Simulation summary

compound  space group  system  theory  remark  result
SrPtZn  P-6m2  -  HSE  doubtful: it includes the strain energy of another functional's geometry  E_f -0.7 eV/atom
tetragonal Mg6CuZn  I4/mmm  -  r²SCAN  -  ab-plane electron-phonon resistivity at 300 K 6.342 uOhm cm; e-ph resistivity at 300 K (I ∥ c) 6.424 uOhm cm; electron-phonon coupling constant λ 0.346; average distance an electron travels between collisions at 300 K 16.01 nm
trigonal K3HCl2  P-3m1  uniaxial ε_[11-20] = +1.5%, ε⊥ = 0  LDA  -  elastic strain energy 0.569 meV/atom; σ (uniaxial, tension positive) 0.468 GPa
Ga4NPAs2  P-42m  -  mBEEF  -  atomic volume 19 Å³/atom